First-principles data

Compound & Symmetry & System & Method & Remark & Result \\
\hline
Ti₃Ni & Pm3̄n & substitutional cobalt on the nickel site (CoNi), sublattice concentration 1/8 & LDA & doubtful: it includes the strain energy of another functional's geometry & substitution energy 0.2 eV \\
CsNaTe & P4/nmm & - & HSE06 & - & lattice constant a 5.328 Å; lattice parameter c 8.603 Å; theoretical density 3.855 g cm⁻³; average distance from each atom to its closest neighbor 3.427 Å; closest atom–atom distance 3.171 Å \\